Simulation summary

- Ba3ScZn4 (space group P4/mmm, no. 123): r²SCAN width of the hyperbolic region 0.00 eV, mean interband ε″ (800–2500 nm) 33
- MgZnGa2 (space group Cmcm): r²SCAN width of the hyperbolic region 0.00 eV, mean interband ε″ (800–2500 nm) 48
- IrAgGa4 (space group Cmmm, no. 65): r²SCAN width of the hyperbolic region 0.00 eV, mean interband ε″ (800–2500 nm) 23
- AgBiSn2Te4 (space group P2/m, no. 10): r²SCAN+rVV10 width of the hyperbolic region 0.00 eV, mean interband ε″ (800–2500 nm) 56